Calculated properties

clean Mo(110) compared with amorphous SiO₂ with an OH density of 4.1 nm⁻², initial uptake of tricarbonyl(1,3-cyclohexadiene)ruthenium with no inhibitor, precursor at 10 Pa; transition-state theory on rev-vdW-DF2//r2SCAN+rVV10 (no better than guessing on published processes) (remark: this method missed its lab check on sticking probabilities; first steps on ideal surfaces, not a film's selectivity; one patch of a glass that a learned potential made; the limits are for a further step that takes 1 s or no time; the slab has a lower form; this approach missed its lab check on selectivity; uptake on Mo(110) may be too high; uptake on SiO2 may be too low); lower limit of log10 of the uptake rate on Mo(110) over that on SiO2 (150 °C): 5.1; lower limit of log10 of the uptake rate on Mo(110) over that on SiO2 (250 °C): 5.2; lower limit of log10 of the uptake rate on Mo(110) over that on SiO2 (350 °C): 5.3; upper limit of log10 of the uptake rate on Mo(110) over that on SiO2 (150 °C): 14.5; upper limit of log10 of the uptake rate on Mo(110) over that on SiO2 (250 °C): 14.6; upper limit of log10 of the uptake rate on Mo(110) over that on SiO2 (350 °C): 12.9